When gaseous thd⁻ (singlet, anion of: the neutral radical of the 2,2,6,6-tetramethyl-3,5-heptanedionato ligand) is calculated with ωB97X-D3(BJ), the net charge on the CH group from Hirshfeld population analysis is -0.18 e. When gaseous HCNH⁻ (singlet, anion of: iminomethyl radical) is calculated with ωB97X-D3(BJ), the net charge on the CH group from Hirshfeld population analysis is -0.57 e and the net charge on the NH group from Hirshfeld population analysis is -0.43 e. When gaseous CH3C≡CH (name: propyne) is calculated with ωB97X-D3(BJ), the net charge on the CH group from Hirshfeld population analysis is -0.04 e, the net Hirshfeld charge on the carbon atom carrying no hydrogen atoms is -0.08 e and the net charge on the CH3 group from Hirshfeld population analysis is 0.12 e.